Simulation summary

* tetragonal Sc2AgAl (space group No. 123): r2SCAN+rVV10 volume 19.5 Å3/atom
* ilmenite-type sodium metabismuthate, (0001) surface plane, atoms: as cut: HSE06, as a correction to r2SCAN+rVV10 HSE06-calculated ionization energy (IE) 5.90 eV, E_vac − EC (HSE06) 3.21 eV
* cubic Cs3BiSe3 (space group No. 198), (210) surface plane: DFT (r2SCAN) surface energy 0.20 J m-2
* 8H-carborundum, Cr on the Si site: the study of a defect in DD-RSH-CAM (with r2SCAN's lattice and size correction) defect acceptor ionization energy EA − EV from DD-RSH-CAM 2.36 eV, deepest defect level from the nearest band edge (DD-RSH-CAM) 0.52 eV
* alpha-antimony tritelluride: r2SCAN+rVV10 exfoliation energy per unit area 20.4 meV/Å²
* rhombohedral Ag3AuS2 (space group No. 166), (10-11) surface plane: DFT (r2SCAN) surface energy 0.26 J m-2
* Ag2ZnIn2S5 (space group Cm): DFT (r2SCAN) ε∞ (r2SCAN) 6.49
* full-Heusler Ni2MnGe, (110) surface plane: DFT (r2SCAN) (remark: on (110), N next to Mn, H to Mn and Ni) r2SCAN NH3* dissociation barrier 1.24 eV, energy barrier for dissociating gaseous NH3 on the surface (r²SCAN) 0.37 eV, energy of the NH3 dissociation transition state with the r2SCAN functional 0.372 eV
* monoclinic Nb18Si6C5P (space group No. 12), no spin: DFT (r2SCAN) calculated Eg 0.00 eV
* otavite (cadmium(II) carbonate): r2SCAN+rVV10 elastic shear modulus 37 GPa, modulus of elasticity in tension 99 GPa
* AlB2-type gadolinium disilicide: DFT (r2SCAN) volume 19.3 Å3/atom
* Ta5W2 (space group R-3m): DFT (r2SCAN) volumetric mass density 17.41 g/cc, E_compound − E_competing phases 5 meV/atom, cohesive energy Ec 8.02 eV/atom, density of states at the Fermi energy 0.94 per eV per atom
* orthorhombic La3PdCu3 (space group No. 63): DFT (r2SCAN) volume 22.2 Å3/atom
* rhombohedral neodymium sulfoiodide (space group No. 166), (0001) surface plane: r2SCAN+rVV10 (remark: 4f levels left out) ionisation energy 6.67 eV
* tetragonal Rb3YF6 (space group No. 139), (101) surface plane, another cut: DFT (r2SCAN) (remark: perhaps lowered by a distortion) surface energy 0.48 J m-2
* Zr4GaC2 (space group Cmcm), interstitial O: DFT (r2SCAN) binding energy Eb of one inserted O atom 4.64 eV, lattice volume expansion due to a single oxygen interstitial 7.5 Å³, change in the cell's net magnetic moment due to a single oxygen interstitial 0.00 Bohr magnetons
* monoclinic AgCuGeSe3 (space group No. 9): DFT (r2SCAN) volume 23.5 Å3/atom
* triclinic NaHf5Te10 (space group No. 2), (01-1) surface plane: r2SCAN+rVV10 surface energy 0.19 J m-2
* cubic MnNi4Al3 (space group No. 229), (111) surface plane: DFT (r2SCAN) surface energy 2.14 J m-2
* orthorhombic PrSnGe (space group No. 63), (111) surface plane: r2SCAN+rVV10 surface energy 0.87 J m-2
* tetragonal ordered CuIn0.5Al0.5Se2 (space group No. 82): DFT (r2SCAN) enthalpy of formation -0.66 eV/atom
* WPd72Si23 (space group P1): DFT-PBEsol magnetization M 0.00 μB per atom
* orthorhombic Ho5Os2Te2 (space group No. 63), (001) surface plane: DFT (r2SCAN) surface energy 0.75 J m-2
* BaYPd8B2 (space group P6/mmm), (11-22) surface: DFT (r2SCAN) surface energy 1.38 J m-2